{"compound": "monoclinic Y₂O₃", "system": "substitutional Ba on the Y site (Ba_Y) (site 2 of 3), substitution level 1/12", "method": "PBEsol0", "theoretical largest energy gap near the Fermi level [eV]": 3.362, "theoretical E_LUMO − E_HOMO [eV]": 2.768, "net spin magnetisation per cell [μ_B]": 1, "largest local magnetic moment (spin contribution) [μ_B]": 0.504, "expt.": "undoped Y2O3 (Ia-3): band gap = 5.6 eV (approximate)"}
{"compound": "InAl₄P₂As₃", "space_group": "I4̄m2", "system": "substitutional Cd on the In site (Cd_In), substitution level 1/5", "method": "r2SCAN meta-GGA", "lattice parameter a [Å]": 3.995, "unit-cell edge length c [Å]": 28.67, "average of the 4 shortest interatomic distances from the doping site [Å]": 2.600, "volume change per atom [%]": -0.073}
{"compound": "(010) CoCu₂Al₄ surface", "space_group": "Cm", "system": "5.5-Å-thick slab", "method": "DFT (PBEsol)", "DOS within ~0.2 eV of E_F [states/eV per atom]": 0.588, "spin polarization near the Fermi level [%]": -13.94, "largest local magnetic moment (spin contribution) [μ_B]": 0.840}
{"compound": "(100) Fr₅Br₄I surface", "space_group": "Immm", "system": "5.2-Å-thick slab", "method": "r2SCAN meta-GGA", "E_surf [J/m^2]": 0.15}
{"compound": "ZrTiCSe", "space_group": "P63mc", "system": "neutral C vacancy, 32-atom cell, from the pure elements", "method": "PET-MAD-S 1.6 (machine-learned potential)", "ΔE_f [eV]": 2.82}
{"compound": "Ga₂SSe₂", "space_group": "Cm", "method": "HSE06 hybrid DFT", "E_form [eV atom⁻¹]": -0.71}
{"compound": "Ir₄CuAl₂Ga", "space_group": "Fmm2", "method": "r2SCAN+SOC", "remark": "doubtful: it includes the strain energy of another functional's geometry", "E_mix (ref. Ir₄CuGa₃ and Ir₄CuAl₃, both I4/mmm) [meV/atom]": 6.006}
{"compound": "PrPd₂Si₂", "space_group": "I4/mmm", "system": "substitutional Li on the Pd site (Li_Pd), dopant: Li, 25%", "method": "DFT (PBEsol)", "remark": "not the ground state; doubtful: the run may have ended in a false, metastable or unconverged electronic or spin state", "DOS within ~0.4 eV of E_F [states/eV per atom]": 1.581, "spin polarization near the Fermi level [%]": 66.52, "net spin magnetisation per cell [μ_B]": 3.993}
{"compound": "MnGaAl", "space_group": "P4₂/mmc", "system": "neutral antisite Mn on the Ga sublattice (Mn_Ga), 24-atom supercell, elemental reference states", "method": "MACE-MPA-0 (machine-learned potential)", "ΔE_f [eV]": 1.11}
{"compound": "ScAuZnAl", "system": "(110) film, with a thickness of about 9 Å", "method": "WC", "DOS within ~0.2 eV of E_F [states/eV per atom]": 0.453}
{"compound": "Cd4ZnS5", "space_group": "Imm2", "method": "PET-OMat-S (machine-learned potential)", "E_form [eV atom⁻¹]": -0.67}
{"compound": "YSc2Al6", "space_group": "P6/mmm", "system": "(10-10) surface, 6.7 Å film", "method": "r2SCAN+SOC", "theoretical band gap [eV]": 0.00}
{"compound": "SiGe", "space_group": "Cm", "system": "(010) surface, 7.9 Å film, hydrogen-capped", "method": "HSE06@PBE", "CBM depth below vacuum [eV]": 3.10}
{"compound": "(110) LaNiBi surface", "space_group": "F4̄3m", "system": "9.4-Å-thick slab", "method": "r2SCAN+rVV10", "E_surf [J/m^2]": 1.12}
{"compound": "Li₂RaGeTe₃Se", "space_group": "Cm", "method": "r2SCAN meta-GGA", "m_h* (harmonic average over directions) [m₀]": 0.669, "E_mix (ref. Li₂RaGeSe₄ and Li₂RaGeTe₄, both I4̄2m) [meV/atom]": 10.05}
{"compound": "Sn3GeRuP4", "space_group": "P1", "method": "PET-OMat-S (machine-learned potential)", "transverse acoustic velocity v_T in polycrystalline form [km/s]": 2.968, "θ_D from elastic constants [K]": 352.7}
{"compound": "(100) MgAl₂GeN₄ surface", "space_group": "I4̄2m", "system": "6.8-Å-thick slab", "method": "DFT-LDA", "theoretical band gap [eV]": 0.00}
{"compound": "YRhGa", "space_group": "Pnma", "system": "In substituting for Ga, 1 in 8", "method": "DFT (PBEsol)", "DOS within ~0.4 eV of E_F [states/eV per atom]": 0.573}
{"compound": "Sn₃Si₅Ge₈", "space_group": "R3m", "system": "substitutional Sb on the Ge site (Sb_Ge) (site 5 of 8), substitution level 1/24", "method": "DFT (PBEsol)", "remark": "doubtful: it relaxed to a cell whose proportions differ from the given one's by over 8%", "DOS within ~0.4 eV of E_F [states/eV per atom]": 0.159}
{"compound": "RbLiSnCl6", "space_group": "P312", "method": "PBEsol+D3(BJ)", "remark": "doubtful", "m_h* (harmonic average over directions) [m₀]": 7.630}
{"compound": "MgCd4Se5", "space_group": "Cm", "method": "r2SCAN+D4", "m_e* [m₀]": 0.13}
{"compound": "Ta₇Mo", "space_group": "I4/mmm", "method": "HSE06 hybrid DFT", "theoretical band gap [eV]": 0.00}
{"compound": "InCrO₂", "space_group": "R3̄m", "method": "MVS", "largest local magnetic moment (spin contribution) [μ_B]": 2.941}
{"compound": "Sr₂Ir₄ZnSn₃", "space_group": "P4̄m2", "system": "neutral Sr vacancy defect (Vac_Sr), 30-atom supercell, elemental reference states", "method": "HSE06 hybrid DFT", "remark": "doubtful: it includes the strain energy of another functional's geometry", "ΔE_f [eV]": 3.76}
{"compound": "PtAu₃", "space_group": "Pmmm", "system": "neutral antisite Pt on the Au sublattice (Pt_Au) (next to 8 Au and 4 Pt), 32 atoms/cell", "method": "AM05", "DOS within ~0.4 eV of E_F [states/eV per atom]": 0.479}
{"compound": "WMoS₃Se", "space_group": "Pmc2₁", "system": "sheet, 2-layer slab", "method": "HSE06+D3", "theoretical min. direct gap [eV]": 1.910}
{"compound": "ZrTi₄", "space_group": "I4/m", "method": "EAM (force field)", "lowest zone-center optical phonon frequency (negative if imaginary) [1/cm]": 143.3}
{"compound": "MoIr₃", "space_group": "P6₃/mmc", "method": "r2SCAN+SOC", "DOS within ~0.4 eV of E_F [states/eV per atom]": 0.620}
{"compound": "NiAu4Cu5", "space_group": "P4/mmm", "system": "(110) surface, 6.2 Å film", "method": "r2SCAN meta-GGA", "DOS within ~0.2 eV of E_F [states/eV per atom]": 0.491}
{"compound": "α-HGaO2", "space_group": "Pnma", "system": "(010) surface, 5.9 Å film", "method": "HSE06 hybrid DFT", "theoretical min. direct gap [eV]": 4.761, "expt.": "HGaO2 (α, Pnma): optical gap = 5.27 eV (direct allowed transition, sol-gel dip-coated film on quartz, UV-VIS absorption)"}
{"compound": "awaruite (Ni₃Fe)", "system": "substitutional Be on the Ni site (Be_Ni), substitution level 1/24", "method": "HSE06 hybrid DFT", "DOS within ~0.4 eV of E_F [states/eV per atom]": 0.214, "spin polarization near the Fermi level [%]": 3.21, "largest local magnetic moment (spin contribution) [μ_B]": 3.505}
{"compound": "Zr₂Ti₂GeSi", "space_group": "P4mm", "system": "neutral antisite Ti on the Zr sublattice (Ti_Zr) (next to 1 Ge and 4 Si), 24 atoms/cell", "method": "r2SCAN meta-GGA", "DOS within ~0.4 eV of E_F [states/eV per atom]": 0.796}